Calculations on Ra<sub>2</sub>AcNbO<sub>6</sub> in C2/m with r2SCAN shifted to the HSE06 gap yield a refractive index at long wavelengths of 2.05, an electronic permittivity of 4.20, a refractive index at 589 nm of 2.10, a birefringence at long wavelengths of 0.012, a birefringence at 589 nm of 0.013 and a Abbe number of 33.
Calculations on Ca<sub>4</sub>As<sub>2</sub>Se in Fd-3m with r2SCAN+rVV10 shifted to the HSE06 gap yield a refractive index at long wavelengths of 2.33, an electronic permittivity of 5.43, a refractive index at 589 nm of 2.58, an onset of direct absorption at 1 per μm of 2.83 eV, a calculated onset above band gap of 1.11 eV and an onset of direct absorption at 10 per μm of 2.97 eV.
Calculations on Eu<sub>2</sub>Sn<sub>2</sub>O<sub>7</sub> pyrochlore with r2SCAN shifted to the HSE06 gap yield a refractive index at long wavelengths of 1.98, an electronic permittivity of 3.91, a refractive index at 589 nm of 2.04, a Abbe number of 18, an onset of direct absorption at 1 per μm of 3.21 eV and a calculated onset above band gap of 0.15 eV.
Calculations on monoclinic Ba<sub>2</sub>BiTaO<sub>6</sub> with r2SCAN shifted to the HSE06 gap+SOC yield a refractive index at long wavelengths of 2.24, an electronic permittivity of 5.02, a refractive index at 589 nm of 2.34, a birefringence at long wavelengths of 0.019, a birefringence at 589 nm of 0.015 and a Abbe number of 14.
Calculations on BaCd<sub>2</sub>CoF<sub>8</sub> in P2/m with r2SCAN+U shifted to the HSE06 gap yield a refractive index at long wavelengths of 1.56, an electronic permittivity of 2.43, a refractive index at 589 nm of 1.57, a birefringence at long wavelengths of 0.031, a birefringence at 589 nm of 0.032 and a Abbe number of 58.
Calculations on NH4ZnBr3 in P1 with r2SCAN+rVV10 shifted to the HSE06 gap yield a refractive index at long wavelengths of 1.72, an electronic permittivity of 2.96, a refractive index at 589 nm of 1.75, a birefringence at long wavelengths of 0.019, a birefringence at 589 nm of 0.020 and a Abbe number of 32.
Calculations on Cs<sub>5</sub>Rb<sub>3</sub>F<sub>8</sub> in R-3m with r2SCAN shifted to the HSE06 gap yield a refractive index at long wavelengths of 1.49, an electronic permittivity of 2.23, a refractive index at 589 nm of 1.50, a birefringence at long wavelengths of 0.001, a birefringence at 589 nm of 0.001 and a Abbe number of 79.
With r2SCAN shifted to the HSE06 gap, we obtain for Tl2CeCu2S4 in C2/m a refractive index at long wavelengths of 2.89, an electronic permittivity of 8.33, a refractive index at 589 nm of 3.42, a birefringence at long wavelengths of 0.355, a birefringence at 589 nm of 0.408 and an onset of direct absorption at 1 per μm of 1.61 eV.